Sr2Ca3Sb4 (space group P21/c), holes; r2SCAN + spin-orbit coupling (remark: The undoped crystal's own electrons and holes change the coefficient by 10 μV/K or more up to 10¹⁸ per cm³ at 300 K, up to 10²⁰ at 600 K and up to 10²⁰ at 900 K, and the second set's often at heavier doping and lower temperature too. Those values, of which some even have their sign reversed, hang on the gap, and on giving electrons and holes the same relaxation time. r2SCAN usually makes a gap too narrow. HSE06 gives these bands a gap of 0.52 eV); thermopower S with 1e+18 carriers/cm³ at 900 K -92 μV K⁻¹; thermopower S with 1e+19 carriers/cm³ at 900 K -79 μV K⁻¹; thermopower S with 1e+20 carriers/cm³ at 900 K 37 μV K⁻¹; thermopower S with 1e+21 carriers/cm³ at 900 K 114 μV K⁻¹
monoclinic CdSeO4·H2O (space group P21/c), p-type carriers; HSE06 + spin-orbit coupling; thermopower S with 1e+18 carriers/cm³ at 900 K 777 μV K⁻¹; thermopower S with 1e+19 carriers/cm³ at 900 K 578 μV K⁻¹; thermopower S with 1e+20 carriers/cm³ at 900 K 381 μV K⁻¹; thermopower S with 1e+21 carriers/cm³ at 900 K 189 μV K⁻¹
orthorhombic Ca5Al2Sb6 (calcium aluminum antimonide) (space group Pbam), p-type carriers; r2SCAN + spin-orbit coupling (remark: The undoped crystal's own electrons and holes change the coefficient by 10 μV/K or more up to 10¹⁹ per cm³ at 600 K and up to 10²⁰ at 900 K, and the second set's often at heavier doping and lower temperature too. Those values hang on the gap, and on giving electrons and holes the same relaxation time. r2SCAN usually makes a gap too narrow. HSE06 gives these bands a gap of 0.55 eV); thermopower S with 1e+18 carriers/cm³ at 900 K 39 μV K⁻¹; thermopower S with 1e+19 carriers/cm³ at 900 K 103 μV K⁻¹; thermopower S with 1e+20 carriers/cm³ at 900 K 205 μV K⁻¹; thermopower S with 1e+21 carriers/cm³ at 900 K 43 μV K⁻¹
hexagonal KMo3S3 (potassium molybdenum sulfide) (space group P63/m), p-type carriers; r2SCAN + spin-orbit coupling (remark: The undoped crystal's own electrons and holes change the coefficient by 10 μV/K or more up to 10²⁰ per cm³ at 300 K, up to 10²⁰ at 600 K and up to 10²⁰ at 900 K, and the second set's often at heavier doping and lower temperature too. Those values, of which some even have their sign reversed, hang on the overlap, and on giving electrons and holes the same relaxation time. r2SCAN can close a real gap. HSE06 gives these bands no gap); thermopower S with 1e+18 carriers/cm³ at 900 K -3 μV K⁻¹; thermopower S with 1e+19 carriers/cm³ at 900 K -3 μV K⁻¹; thermopower S with 1e+20 carriers/cm³ at 900 K -4 μV K⁻¹
KSn2Cl5 (space group I4/mcm), electrons; HSE06 + spin-orbit coupling; thermopower S with 1e+18 carriers/cm³ at 900 K -691 μV K⁻¹; thermopower S with 1e+19 carriers/cm³ at 900 K -493 μV K⁻¹; thermopower S with 1e+20 carriers/cm³ at 900 K -301 μV K⁻¹; thermopower S with 1e+21 carriers/cm³ at 900 K -143 μV K⁻¹
orthorhombic ZnSnP14 (zinc tin phosphide) (space group Pnma), p-type carriers; hybrid DFT (HSE06); thermopower S with 1e+18 carriers/cm³ at 900 K 736 μV K⁻¹; thermopower S with 1e+19 carriers/cm³ at 900 K 537 μV K⁻¹; thermopower S with 1e+20 carriers/cm³ at 900 K 339 μV K⁻¹; thermopower S with 1e+21 carriers/cm³ at 900 K 145 μV K⁻¹
trigonal Ag3O (silver oxide) (space group P-31m), electrons as charge carriers; HSE06 + spin-orbit coupling; thermopower S with 1e+18 carriers/cm³ at 900 K -85 μV K⁻¹; thermopower S with 1e+19 carriers/cm³ at 900 K -89 μV K⁻¹; thermopower S with 1e+20 carriers/cm³ at 900 K -112 μV K⁻¹; thermopower S with 1e+21 carriers/cm³ at 900 K -51 μV K⁻¹
tetragonal Y2TiMoO8 (yttrium titanium molybdenum oxide) (space group I-4), p-type carriers; r2SCAN + spin-orbit coupling; thermopower S with 1e+18 carriers/cm³ at 900 K 862 μV K⁻¹; thermopower S with 1e+19 carriers/cm³ at 900 K 664 μV K⁻¹; thermopower S with 1e+20 carriers/cm³ at 900 K 465 μV K⁻¹; thermopower S with 1e+21 carriers/cm³ at 900 K 266 μV K⁻¹
monoclinic Ca2RhTaO6 (calcium rhodium tantalum oxide) (space group P21/c), electrons as charge carriers; r2SCAN + spin-orbit coupling; thermopower S with 1e+18 carriers/cm³ at 900 K -749 μV K⁻¹; thermopower S with 1e+19 carriers/cm³ at 900 K -551 μV K⁻¹; thermopower S with 1e+20 carriers/cm³ at 900 K -354 μV K⁻¹; thermopower S with 1e+21 carriers/cm³ at 900 K -160 μV K⁻¹
triclinic Ag2 Ba1 S3 Se1 Sn1 (space group P1), p-type carriers; HSE06 + spin-orbit coupling; thermopower S with 1e+18 carriers/cm³ at 900 K 535 μV K⁻¹; thermopower S with 1e+19 carriers/cm³ at 900 K 339 μV K⁻¹; thermopower S with 1e+20 carriers/cm³ at 900 K 158 μV K⁻¹
tetragonal Cu2 La1 O2 Se2 Y1 (space group P4mm), electrons as charge carriers; r2SCAN + spin-orbit coupling; thermopower S with 1e+18 carriers/cm³ at 900 K -562 μV K⁻¹; thermopower S with 1e+19 carriers/cm³ at 900 K -369 μV K⁻¹; thermopower S with 1e+20 carriers/cm³ at 900 K -212 μV K⁻¹; thermopower S with 1e+21 carriers/cm³ at 900 K -124 μV K⁻¹
monoclinic B1 Ga7 N8 (space group Cm), electrons as charge carriers; HSE06 + spin-orbit coupling; thermopower S with 1e+18 carriers/cm³ at 900 K -460 μV K⁻¹; thermopower S with 1e+19 carriers/cm³ at 900 K -267 μV K⁻¹; thermopower S with 1e+20 carriers/cm³ at 900 K -104 μV K⁻¹
monoclinic AgSn2As3 (silver tin arsenide) (space group Cc), electrons as charge carriers; HSE06 + spin-orbit coupling; thermopower S with 1e+18 carriers/cm³ at 900 K -61 μV K⁻¹; thermopower S with 1e+19 carriers/cm³ at 900 K -101 μV K⁻¹; thermopower S with 1e+20 carriers/cm³ at 900 K -142 μV K⁻¹
orthorhombic strontium diazide (Sr(N3)2) (space group Fddd), p-type carriers; r2SCAN + spin-orbit coupling (remark: The holes are so heavy that they may hop rather than move in bands, which the calculation assumes); thermopower S with 1e+18 carriers/cm³ at 900 K 876 μV K⁻¹; thermopower S with 1e+19 carriers/cm³ at 900 K 678 μV K⁻¹; thermopower S with 1e+20 carriers/cm³ at 900 K 480 μV K⁻¹; thermopower S with 1e+21 carriers/cm³ at 900 K 282 μV K⁻¹
filled skutterudite ThRu4P12, p-type carriers; HSE06 + spin-orbit coupling; thermopower S with 1e+18 carriers/cm³ at 900 K 99 μV K⁻¹; thermopower S with 1e+19 carriers/cm³ at 900 K 140 μV K⁻¹; thermopower S with 1e+20 carriers/cm³ at 900 K 100 μV K⁻¹
trigonal YCu3S3 (yttrium copper sulfide) (space group P-31m), electrons as charge carriers; HSE06 + spin-orbit coupling; thermopower S with 1e+18 carriers/cm³ at 900 K -760 μV K⁻¹; thermopower S with 1e+19 carriers/cm³ at 900 K -562 μV K⁻¹; thermopower S with 1e+20 carriers/cm³ at 900 K -365 μV K⁻¹; thermopower S with 1e+21 carriers/cm³ at 900 K -179 μV K⁻¹